DFT results

* Ge$_2$Sb$_2$Te$_3$Se$_2$ in No. 164: vdW-DF-cx average volume per atom 27.3 Å^3/atom